First-principles data

With r²SCAN, we obtain for Al on C's site next to a vacancy of C in C (space group Fd-3m) (net spin 0 μB at charge +1 and 1 μB at charge 0) (remark: such values missed their lab check) a PL band width W(0 K) for hole capture by the 0 state of 0.16 eV.